DFT results

* Ti2CN (R-3m, #166): the RPA on the bulk modulus (on r2SCAN's orbitals) B_0 (RPA) 275 GPa
* nickel disilicide (Fm-3m, #225): the RPA on the bulk modulus (on r2SCAN's orbitals) B_0 (RPA) 148 GPa
* Pd4AuBi (P4/mmm): the RPA on the bulk modulus (on r2SCAN's orbitals) B_0 (RPA) 155.6 GPa
* AlKTe2 (I4/mcm, #140): the RPA on the bulk modulus (on r2SCAN's orbitals) B_0 (RPA) 22.9 GPa
* Pd4B (C2/c, #15): the RPA on the bulk modulus (on r2SCAN's orbitals) B_0 (RPA) 183 GPa
* SnTa3 (Pm-3n, #223): the RPA on the bulk modulus (on r2SCAN's orbitals) B_0 (RPA) 197 GPa
* Au2Ni4Si7 (C2/m, #12): the RPA on the bulk modulus (on r2SCAN's orbitals) B_0 (RPA) 159 GPa
* Co2ZrSi2 (I4/mmm, #139): the RPA on the bulk modulus (on r2SCAN's orbitals) B_0 (RPA) 186 GPa
* Mg2GeO4 (Fd-3m): the RPA on the bulk modulus (on r2SCAN's orbitals) B_0 (RPA) 178 GPa; vs experiment: bulk modulus 179 GPa (spinel, single crystal, 298 K, adiabatic)
* Ti3SiO (Cmcm): the RPA on the bulk modulus (on r2SCAN's orbitals) B_0 (RPA) 169.8 GPa
* A15 PtTi3: the RPA on the bulk modulus (on r2SCAN's orbitals) B_0 (RPA) 160 GPa
* Al2ZnMo (I4/mmm, #139): the RPA on the bulk modulus (on r2SCAN's orbitals) B_0 (RPA) 141 GPa
* Sc4SbTe3 (I4/mmm, #139): the RPA on the bulk modulus (on r2SCAN's orbitals) B_0 (RPA) 66.5 GPa
* AgIrHf4 (P4/mmm, #123): the RPA on the bulk modulus (on r2SCAN's orbitals) B_0 (RPA) 146 GPa
* Ba2O2F2 (C2/m, #12): the RPA on the bulk modulus (on r2SCAN's orbitals) B_0 (RPA) 69 GPa
* Al3RuZr2 (P6_3/mmc, #194): the RPA on the bulk modulus (on r2SCAN's orbitals) B_0 (RPA) 139.5 GPa
* Ga2GeS (I-42d): the RPA on the bulk modulus (on r2SCAN's orbitals) B_0 (RPA) 63 GPa
* WSrBa2O6 (C2/m, #12): the RPA on the bulk modulus (on r2SCAN's orbitals) B_0 (RPA) 116 GPa
* AlZnSbTe (R3m, #160): the RPA on the bulk modulus (on r2SCAN's orbitals) B_0 (RPA) 55.4 GPa
* ordered Mg0.5Cd0.5S (P-4m2, #115): the RPA on the bulk modulus (on r2SCAN's orbitals) B_0 (RPA) 63 GPa
* Hf4NbC5 (R-3m): the RPA on the bulk modulus (on r2SCAN's orbitals) B_0 (RPA) 264 GPa
* Pd3Ti2 (Cmcm, #63): the RPA on the bulk modulus (on r2SCAN's orbitals) B_0 (RPA) 173 GPa
* LaPS3 (Pna2_1, #33): the RPA on the bulk modulus (on r2SCAN's orbitals) B_0 (RPA) 60.1 GPa
* Sc2AsO2 (I4/mmm, #139): the RPA on the bulk modulus (on r2SCAN's orbitals) B_0 (RPA) 99.2 GPa